Calculated properties

N_3≡P configuration, P substituting for the dangling-bond Si, near the interface of Si3N4 on the polar Al0.25Ga0.75N faces, Al0.25Ga0.75N(000-1)/a-Si3N4, N face, interface 2, distance 1.0 Å into a-Si3N4 by HSE06 (remark: one site in one model; the defect moves or rebonds away from this site) -> net spin moment (charge state +2) 0.00 μB, length of the P atom's shortest bond, to N (charge state +2) 1.647 Å, intrinsic atomic orbital (IAO) charge of the P atom (charge state +2) 1.77 e
hydroxylated (-111) face of monoclinic-phase HfO2 bearing 2.3 terminal and 2.3 bridging OH groups per square nanometer, Cl atom (in Cl2P; bonded to P) of reacted PCl3 (split into Cl2P (on Hf and O) and Cl (on Hf)), coverage 0.76 × 10¹⁴ cm⁻² by r²SCAN+rVV10 (remark: other products may be lower) -> bond length Cl-P 2.11 Å, height above the adsorbate-free surface's top heavy atom 1.7 Å
5-atom Sn cluster on the Pt(111) surface, lowest-energy 3D or upright configuration by r²SCAN+rVV10 (remark: the program warned about an electronic state) -> shortest Sn-Sn distance within the cluster 2.91 Å, shortest distance to a surface Pt atom 2.54 Å, net Bader charge on the cluster 2.73 e, net Hirshfeld spin moment on the cluster 0.0 μB, adhesion energy against the free cluster frozen in this shape (positive if bound) 14.38 eV
h-boron nitride, C atom occupying a B lattice site next to H at an interstitial site, at the measured lattice, charge +1, spin 1/2, about C3v symmetry, nucleus: N with 3 B at 1.43 to 1.46 Å, 3.23 Å from the atom with the most spin, mean of 3 alike by HSE06 (remark: this charge is never the stable one) -> isotropic ¹⁴N hyperfine coupling a 1.38 MHz, axial ¹⁴N hyperfine coupling b (A∥ = a + 2b) 1.72 MHz, quadrupole coupling eQVzz/h of ¹⁴N -0.09 MHz, net spin on the atom (in its Voronoi cell) 0.033 electrons, net s spin on the atom (in its PAW sphere) 0.001 electrons, net p spin on the atom (in its PAW sphere) 0.024 electrons
bixbyite In2O3 (Ia-3), Na on In's site, on the In site with 6 O neighbours at a mean 2.19 Å, net spin 1 μB at charge +1 and 0 μB at charge 0 by r²SCAN (remark: the same atoms are lower as another defect; from an extrapolated curve; such values missed their lab check) -> relaxation energy (charge +1, from the geometry of charge 0) 0.88 eV, Huang Rhys factor (charge +1, from the geometry of charge 0) 27
monoclinic ordered Ga0.125Al0.875N (Cm, no. 8), Pd at an interstitial site, ordered alloy by r²SCAN with HSE06 band edges (remark: a lower state may be missing; less sure for a partly filled d or f shell; a charge may not be stable; an unsure finite-size correction; the host's gap may be too narrow) -> transition level above valence band (+4/+3) 0.05 eV, transition level below conduction band (+4/+3) 5.18 eV
uncoated RuO2(110) substrate, ordered monolayer of the thiol C18H38S (R-SH → RS* + H*, R = octadecyl, H* on a surface anion), 5.1 × 10¹⁴ molecules/cm², 2 per cell by rev-vdW-DF2 (remark: this kind of calculation missed its lab check; r2SCAN+rVV10's magnetism here may be an artefact; such tilts were far too large; without spin, though the layer may be magnetic) -> mean tilt of the tails from the surface normal 19 degrees
isolated Pd adatom on Hf(0001) at an A step (square microfacet) by transition-state theory on PBEsol (remark: the same calculation in r2SCAN+rVV10 missed its lab check on barriers) -> rate per path of descending the step by a hop (25 °C) 4e-09 s⁻¹, rate per path of descending the step by a hop (100 °C) 6e-05 s⁻¹, rate per path of descending the step by a hop (250 °C) 3.5 s⁻¹, rate per path of descending the step by a hop (400 °C) 1500 s⁻¹